Crystal	Space group	System	experimental value	Theory	Remark	Result
NiSn4Te2	P-3m1	(0001) surface, no spin	-	r²SCAN	-	surface energy 0.07 J/m²
(10-14) ScTiP2 surface	R-3m	slab: large	-	learned potential, on a structure that it relaxed and DFT didn't	-	adsorption energy of H by a learned potential, on a structure that it relaxed and DFT didn't 0.67 eV; adsorption energy of CO by a learned potential, on a structure that it relaxed and DFT didn't -0.69 eV; adsorption energy of H less that of CO by a learned potential, on a structure that it relaxed and DFT didn't 1.36 eV
Cu7V12O33	P-1	element: Cu, temperature: 600, vacancies: 0	-	PET-OMat corrected by r2SCAN+U, by classical dynamics	an upper limit	log tracer diffusion coefficient of Cu (or its upper limit) at 600 K in the perfect crystal -5.29 log₁₀ of cm²/s; log10 of Cu's ionic conductivity (or its upper limit) at 600 K in the perfect crystal, in dynamics under a potential corrected by DFT 0.22 S/cm
Hf3N4	C2/m	-	Hf3N4 (cubic (c-Hf3N4), I-43d): density = 13.06 g/cm³	r²SCAN	-	density 10.70 g/cm³; energy above competing phases -83 meV/atom; cohesive energy 7.38 eV/atom
Sr3SbAs	Pnma	-	-	r2SCAN+rVV10	-	volume 37.4 Å³ per atom
Cs2ZnTe2	P4_2/mcm	-	-	r2SCAN+rVV10	-	mean surface energy of the equilibrium shape 0.16 J/m²; flatness of the equilibrium shape 1; elongation of the equilibrium shape 2.29; formation energy of a 5 nm particle -0.985 eV per atom
(001) Cu2BeSiS4 surface	I-42m	slab: large	-	the study of adsorption in HSE06+D4 (starting from r2SCAN's structures)	-	adsorption energy of CO by HSE06+D4 -0.85 eV
Mg6In2N	P4/mmm	-	-	r²SCAN	-	energy of the cheapest swap of two unlike atoms 0.82 eV
Ga2AlP3	Cc	-	-	r²SCAN	-	magnetic moment 0.00 μB per atom
Ca3B2N4	Pm-3m	-	Ca3B2N4 (phase not stated): formation enthalpy = -1062.1 kJ/mol (298 K, oxide melt solution calorimetry)	r2SCAN+rVV10	-	formation energy -1.37 eV per atom
TaZnGaAl	Pmmm	-	-	r²SCAN	-	shear modulus 75 GPa; Young's modulus 192 GPa
CaHgMo2O8	I-4	-	-	an optimally tuned hybrid (PBE-based)	-	tuned share of exact exchange at short range 19.9 %; spread of the Wannier function that it's tuned on 1.11 Å²
Li13GaNb14O28	P-3	-	-	r²SCAN	-	shear modulus 97 GPa; Young's modulus 241 GPa
CsSc3Zr2N6	P-3m1	-	-	PBEsol	-	shear modulus 102 GPa; Young's modulus 253 GPa
Mg2ScSbN4	P2/c	-	-	r2SCAN+rVV10	-	formation energy -0.98 eV per atom
Cs7MgTe5F23	P-1	-	-	r2SCAN+rVV10	-	volume 20.4 Å³ per atom
ScAg5	P-62m	-	-	r²SCAN	-	shear modulus 30 GPa; Young's modulus 82 GPa
(0001) W3TeS5 surface	R3m	-	-	r²SCAN	may be polar	surface energy 0.04 J/m²
In6As2Se5S	P1	-	-	r2SCAN+rVV10	-	bulk modulus 33 GPa
(102) La15MoO16Se4S8 surface	Pmm2	-	-	r²SCAN	may be polar	surface energy 0.74 J/m²
La3Au8Ga3	C2/m	neutral La vacancy, La-rich	-	r²SCAN	-	formation energy 3.55 eV
AgCu3Cl4	I-42m	-	-	r²SCAN	-	magnetic moment 0.00 μB per atom
Mg24PN15	C2	-	-	r2SCANh	-	volume 12.7 Å³ per atom
Sr3Sn2Se5	P1	neutral Se vacancy, Se-rich	-	r2SCAN+rVV10	-	formation energy 2.84 eV